Simulation summary

[r2SCAN+D3(BJ)-ATM] Na2Ti6O13 (C2/m), neutral Ti-on-Na antisite, 42-atom cell: total spin magnetic moment of the cell = 3 Bohr magnetons, largest on-site spin moment = 1.280 Bohr magnetons
[r2SCAN+rVV10] Rb2PbTe2 (Ibam), neutral Pb vacancy, 30-atom cell: total spin magnetic moment of the cell = 1.999 Bohr magnetons, largest on-site spin moment = 0.158 Bohr magnetons
[r²SCAN] KMnCl₃ (#140), oxygen-on-chlorine substitution (2-fold site), 1-in-24 replacement: total spin magnetic moment of the cell = 1 Bohr magnetons, largest on-site spin moment = 4.502 Bohr magnetons
[MS1] Ca₂LaTaN₄ (#31), silicon-on-nitrogen substitution (site 3 of 3), 1-in-16 replacement: total spin magnetic moment of the cell = 1 Bohr magnetons, largest on-site spin moment = 0.186 Bohr magnetons
[TM] Zr2VTe6, neutral Te vacancy (next to 2 V and 1 Zr) in a sheet, 27-atom cell (remark: doubtful): total spin magnetic moment of the cell = 5.92 Bohr magnetons
[PBEsol+U] wolframite-type InVO₄, phosphorus-on-oxygen substitution (2-fold site), P doping level: 3.12%: total spin magnetic moment of the cell = 1 Bohr magnetons, largest on-site spin moment = 0.951 Bohr magnetons
[PBEsol+D3(BJ)] NaCa₂AgBr₆ (#146), lutetium-on-calcium substitution (site 1 of 2), 1-in-6 replacement (remark: doubtful: the moment doesn't fit the electron count, so bands are partly filled on this k-mesh): total spin magnetic moment of the cell = 0.778 Bohr magnetons, largest on-site spin moment = 0.167 Bohr magnetons
[r2SCAN+rVV10] LiLa2FeO6 (R-3), Si substituting for Fe, 1 in 4 (remark: not the ground state): total spin magnetic moment of the cell = 10 Bohr magnetons, largest on-site spin moment = 2.425 Bohr magnetons